Te (C2/m) was studied in revPBE, where its theoretical bandgap equals 0.00 eV. As measured, Te (hexagonal, P3121) has a band gap of 0.33 eV. Within r2SCAN meta-GGA, AgAuBi2K4 (No. 12) (-0.5% equibiaxial strain in (100)) is found to have an average electron effective mass of 0.28 m_e.